First-principles data

We ran PBEsol+DMFT on TiGaAl2 (I4/mmm, No. 139) and found that its largest lasting moment of a d shell in the paramagnet is 0.115 μB, its largest instantaneous moment of a d shell is 1.656 μB and its mass enhancement of the quasiparticles is 1.129.